Computed values

| Formula | Space group | Case | Method | Result | experiment |
|---|---|---|---|---|---|
| ordered HgSe₀.₅Te₀.₅ | No. 156 | +0.75% uniaxial strain parallel to [11̄00] | r²SCAN | unit-cell parameter a 4.531 Å; c-axis length 14.75 Å; ρ_calc 7.744 g/cm3; average nearest-neighbor distance 2.737 Å; d_min(Se–first shell) 2.676 Å; d_max from Se to its first coordination shell 2.736 Å | - |
| La₂Fe₂Al₂C | No. 12 | +1.6% (001) biaxial strain | r²SCAN | unit-cell parameter a 11.52 Å; b-axis length 4.239 Å; c-axis length 7.438 Å; ρ_calc 5.538 g/cm3; average nearest-neighbor distance 2.234 Å; d_min(Al–first shell) 2.394 Å | - |
| wurtzite CdSe | - | -1% uniaxial strain parallel to [11̄00] | r²SCAN | unit-cell parameter a 4.316 Å; c-axis length 7.100 Å; ρ_calc 5.508 g/cm3; average nearest-neighbor distance 2.652 Å; d_min(Cd–first shell) 2.652 Å; d_max from Cd to its first coordination shell 2.661 Å | unstrained CdSe (P63mc): a = 6.05 Å; unstrained CdSe (hexagonal, P63mc): density = 5.67 g/cm³ |
| RbMoTeO₆ | No. 149 | -0.5% uniaxial strain parallel to [0001] | r²SCAN | unit-cell parameter a 5.332 Å; c-axis length 6.151 Å; ρ_calc 4.441 g/cm3; average nearest-neighbor distance 2.061 Å; d_min(O–first shell) 1.948 Å; d_max from O to its first coordination shell 1.976 Å | - |